Simulation summary

| formula | space group | method | result |
|---|---|---|---|
| Fe5(TeO3)6Cl2 | P1, No. 1 | r2SCAN+U+rVV10 | valence band effective density of states Nv at 300 K 6.3e+20 cm^-3; E(VB) − E(VB−1) in the spin channel of the valence-band maximum 1.17 eV; absolute energy difference between the majority- and minority-spin VBMs 0.89 eV |
| Mg3Cu8Sn | R3m, No. 160 | r²SCAN | imaginary part of the dielectric constant due to interband transitions at 0.5 eV 169; imaginary part of the dielectric constant due to interband transitions at 0.75 eV 65; imaginary part of the dielectric constant due to interband transitions at 1 eV 31; imaginary part of the dielectric constant due to interband transitions at 1.25 eV 17; imaginary part of the dielectric constant due to interband transitions at 1.5 eV 17; imaginary part of the dielectric constant due to interband transitions at 2 eV 21 |
| Sc2Cu4Be3 | Fmmm, No. 69 | r²SCAN | reflectance at 450 nm 46 %; reflectance at 550 nm 49 %; reflectance at 633 nm 56 %; reflectance at 650 nm 59 % |
| Li2LaAcSi2 | P-3m1, No. 164 | r²SCAN | density of states at the Fermi energy including spin-orbit interaction 0.10 per eV per atom |
| VPd6Cu5 | Cmmm | r²SCAN | average volume of vanadium atoms by Bader partitioning 9.6 Å3; average volume of palladium atoms by Bader partitioning 15.9 Å3; average volume of copper atoms by Bader partitioning 11.2 Å3 |
| Ag3Au2Ge | Imma, No. 74 | r²SCAN | imaginary part of the dielectric constant due to interband transitions at 3 eV 9.4; imaginary part of the dielectric constant due to interband transitions at 5 eV 4.6 |
| Sc5Pd4Sn | P4/mmm, No. 123 | r²SCAN | Drude plasma energy ħΩ_p 4.53 eV; root-mean-square Fermi velocity 4.73 ×10⁵ m/s; ρ·λ 12.4 ×10⁻¹⁶ Ω m²; lowest Drude plasma frequency 2.99 eV; maximum plasma frequency 5.13 eV; resistivity–mean free path product along the best axis 10.2 ×10⁻¹⁶ Ω m² |
| RhSn4 | I41/acd | r²SCAN | reflectance at 450 nm 64 %; reflectance at 550 nm 62 %; reflectance at 633 nm 61 %; reflectance at 650 nm 62 % |